* hexagonal Te4WZr (space group P-6m2, No. 187): rev-vdW-DF2 formation enthalpy -0.37 eV per atom
* Fe3Si (space group Fm-3m): DFT (PBEsol) (remark: doubtful: it includes the strain energy of another functional's geometry) formation enthalpy -0.37 eV per atom; vs lab value: formation enthalpy = -93.8 kJ/mol, or -0.243 eV/atom (298 K)
* HfCSi2Te8 (space group P3m1): PET-OMAD-S (machine-learned potential) (remark: doubtful: it includes the strain energy of another functional's geometry) formation enthalpy 0.63 eV per atom
* CsCl-type CoSi (space group Pm-3m): r2SCAN meta-GGA density of states N(E) averaged over approximately E_F ± 0.2 eV 0.350 states/eV per atom, spin polarization P close to the Fermi level -45.63 %, maximum local spin moment 0.957 μB
* tetragonal Al11Ta2Ti3 (space group P4mm, No. 99): EAM (force field) elastic tensor component C11 90.34 GPa, elastic tensor component C12 96.94 GPa, elastic tensor component C13 60.66 GPa, elastic tensor component C33 62.94 GPa, elastic tensor component C44 28.92 GPa
* trigonal GaIn3SSe3 (space group P3m1, No. 156), +2% biaxial strain in the (0001) plane, other dimensions held: HSE06 hybrid DFT computed min. direct gap 0.848 eV
* monoclinic GaInTe3 (space group C2/m, No. 12): DFT (PBEsol) (remark: doubtful) density of states N(E) averaged over approximately E_F ± 0.2 eV 0.205 states/eV per atom
* rhombohedral ordered Mg0.5Zn0.5O (space group R-3m, No. 166), -0.75% uniaxial strain along [0001]: r2SCAN meta-GGA static ε_r 15.4